| compound | symmetry | theory | RPBE activation energy for NH3 dissociation from the gas phase [eV] | activation barrier Ea for NH3(ads) dissociation calculated with the RPBE functional [eV] | NH3 dissociation TS energy (RPBE) [eV] | adsorption energy of intact NH3 (RPBE) [eV] | DFT-RPBE energy of side-by-side NH3 dissociation products [eV] |
|---|---|---|---|---|---|---|---|
| ThZrSb(001) | I4/mmm | RPBE | 0.46 | 0.90 | 0.46 | -0.44 | -1.30 |
| LiLaGe(101) | Pnma | RPBE | 0.16 | 0.79 | 0.16 | -0.63 | -1.32 |